Calculated properties

1. Pb3Zr2O7 [I4/mmm, No. 139]: WC direction-averaged hole mass m_h (harmonic mean) 0.558 m0
2. TaLi2 [Cmmm, No. 65]: MACE-MPA-0 (machine-learned potential) lowest optical-branch frequency at the BZ center (negative for an imaginary mode) -104.7 1/cm
3. LiNaTa2O6 [R3, No. 146]: r2SCAN meta-GGA direction-averaged hole mass m_h (harmonic mean) 2.726 m0
4. Au3Ag3Sn2 [Pmm2, No. 25], -0.8% strain applied along the [010] axis: DFT (PBEsol) longest Ag–neighbour distance in the first coordination sphere 3.093 Å, mean transverse strain ε_trans 0.315 %